DFT results

[r2SCAN meta-GGA] Ga2AlN3 (space group Imm2): bulk modulus = 201 GPa
[r2SCAN meta-GGA] NaBeAs (space group P4/nmm): bulk modulus = 49 GPa
[r2SCAN meta-GGA] K2BaAu4 (space group Pmma): bulk modulus = 26 GPa
[r2SCAN+rVV10] ordered MgSn0.6Si0.4P2 (space group I-4): bulk modulus = 70 GPa
[r2SCAN meta-GGA] Zr2TiN (space group Immm): bulk modulus = 148 GPa
[r2SCAN meta-GGA] K4Ba4Bi4HfSn3O24 (space group Fmmm): bulk modulus = 137 GPa
[r2SCAN meta-GGA] FeB3 (space group P-6m2): bulk modulus = 235 GPa
[r2SCAN meta-GGA] Ta13Fe2 (space group Pnnm): bulk modulus = 199 GPa